Computed values

When the transition state of the gas-phase protolysis Ti(CH3)Cl3 + HCOOH → Ti(HCOO)Cl3 + CH4 (singlet path) is calculated with ωB97X-D3(BJ), the Ti-C distance (breaking bond) is 2.25 Å, the Mayer bond order of the breaking Ti–C bond is 0.78, the H-O distance (breaking bond) is 1.20 Å, the Mayer bond order of the breaking H–O bond is 0.49, the r(Ti–O) for the bond being formed is 2.06 Å and the Ti–O Mayer bond order (forming bond) is 0.59.

When the gas-phase ligand exchange TiCpCl3 + AlCl3 → TiCl4 + AlCpCl2 is calculated with ωB97X-D3(BJ), the distance between the Ti and C atoms of the reacting bond in the first reactant is 2.32 Å, the Mayer bond order in reactant 1 of the Ti–C bond involved in the reaction is 2.13, the Hirshfeld charge of Ti in the first reactant is 0.35 e, the Al–Cl bond length (reacting bond, second reactant) is 2.07 Å, the Al–Cl Mayer bond order in the second reactant (reacting bond) is 1.27 and the Hirshfeld charge on Al in the second reactant is 0.54 e.